{"compound": "Au2 Ba1 Hf1 S1 Se3", "space_group": "No. 1", "system": "lattice parameters set to BaAg2HfSe3S values", "method": "DFT-PBEsol", "remark": "doubtful", "average high-frequency dielectric constant": 9.179, "mean long-wavelength refractive index": 3.030}
{"compound": "F6 In2 Pd1", "space_group": "No. 225", "method": "DFT-r2SCAN", "remark": "doubtful", "average high-frequency dielectric constant": 3.381, "mean long-wavelength refractive index": 1.839}
{"compound": "Ag1 Li2 P1 S3 Se1", "space_group": "No. 8", "method": "DFT-r2SCAN", "average high-frequency dielectric constant": 5.130, "mean long-wavelength refractive index": 2.265}
{"compound": "kesterite Ag2ZnSiS4", "method": "DFT-r2SCAN", "average high-frequency dielectric constant": 5.882, "mean long-wavelength refractive index": 2.425, "birefringence Δn (n_e − n_o)": -0.075}
{"compound": "orthorhombic BaSi2", "space_group": "No. 62", "method": "DFT-PBEsol", "remark": "doubtful", "average high-frequency dielectric constant": 14.13, "mean long-wavelength refractive index": 3.759}
{"compound": "Be1 Cd2 Mg1 Te4", "space_group": "No. 111", "method": "DFT-r2SCAN", "average high-frequency dielectric constant": 6.709, "mean long-wavelength refractive index": 2.590, "birefringence Δn (n_e − n_o)": 0.025}
{"compound": "Br1 Cs2 I1 O8", "space_group": "No. 119", "method": "DFT-PBEsol", "average high-frequency dielectric constant": 2.609, "mean long-wavelength refractive index": 1.615, "birefringence Δn (n_e − n_o)": -0.013}
{"compound": "Pt4 Sb4 Sc3 Y1", "space_group": "No. 215", "method": "DFT-PBEsol", "remark": "doubtful", "average high-frequency dielectric constant": 18.24, "mean long-wavelength refractive index": 4.271}